ordered ZnSe0.5Te0.5 [I-42d, No. 122] was studied in HSE06, where its calculated band gap equals 2.21 eV. When ZnSe0.5Te0.5 (alloy, F-43m) is measured, the band gap is 2.3 eV.